Calculated properties

AsGaSc<sub>2</sub> [Cmcm] by r2SCAN with spin-orbit coupling => E<sub>inv</sub> (r2SCAN, negative for inverted bands) -1.90 eV
P<sub>2</sub>Te<sub>3</sub> [C2/m] by r2SCAN with spin-orbit coupling => E<sub>inv</sub> (r2SCAN, negative for inverted bands) 0.62 eV
As<sub>2</sub>In<sub>2</sub>ORb<sub>2</sub> [P6<sub>3</sub>/mmc] by r2SCAN with spin-orbit coupling => E<sub>inv</sub> (r2SCAN, negative for inverted bands) 0.27 eV
Ni6GaSn [P4/mmm], spins: c by r2SCAN with spin-orbit coupling => E<sub>inv</sub> (r2SCAN, negative for inverted bands) -0.36 eV